crystal; space group; system; theory; result
monoclinic zirconium dioxide; P21/c, No. 14; F(i)–Nb(Zr) pair, charge -2, spin 1, about C1 symmetry, nucleus: O with 2 Zr at 2.01 to 2.03 Å and 1 Nb at 2.10 Å, 2.1 Å from the atom with the most spin; HSE06; "¹⁷O Fermi contact term 3.44 MHz; ¹⁷O anisotropic hfi parameter (A∥ − a)/2 1.22 MHz; N↑ − N↓ in the atom's Voronoi cell 0.061 electrons; l = 0 projected spin population in the atom's PAW sphere -0.001 electrons; PAW-sphere p spin population of the atom 0.005 electrons"
baddeleyite-type hafnia; -; Cu(i)–Sr(Hf) pair, charge +2, spin 1/2, about C1 symmetry, nucleus: O with 1 O at 2.09 Å and 4 Hf at 2.15 to 2.45 Å, 2.09 Å from the atom with the most spin; PBEsol on HSE06 geometries; "¹⁷O Fermi contact term -53.6 MHz; ¹⁷O anisotropic hfi parameter (A∥ − a)/2 -59.7 MHz; ¹⁷O C_Q -5.22 MHz; N↑ − N↓ in the atom's Voronoi cell 0.374 electrons"
HZO; Pc, No. 7; W(Hf)–N(O) pair, polar orthorhombic phase, Hf and Zr in alternate (001) planes, charge 0, spin 1/2, on the O site with 2 Hf and 1 Zr at a mean 2.11 Å, about C1 symmetry, nucleus: O with 1 W at 2.01 Å, 1 Hf at 2.05 Å and 1 Zr at 2.19 Å, 2.01 Å from the atom with the most spin; HSE06; "¹⁷O Fermi contact term 2.11 MHz; ¹⁷O anisotropic hfi parameter (A∥ − a)/2 -4.84 MHz; N↑ − N↓ in the atom's Voronoi cell 0.043 electrons; PAW-sphere p spin population of the atom 0.011 electrons"
alpha-aluminum oxide; -; Rh(i) defect, charge +1, spin 1, about S6 symmetry, nucleus: O with 4 Al at 1.88 to 2.09 Å and 1 Rh at 2.15 Å, 2.15 Å from the atom with the most spin, mean of 6 alike; PBEsol on HSE06 geometries; "¹⁷O Fermi contact term -33.3 MHz; ¹⁷O anisotropic hfi parameter (A∥ − a)/2 -8.18 MHz; ¹⁷O C_Q 1.78 MHz; N↑ − N↓ in the atom's Voronoi cell 0.093 electrons"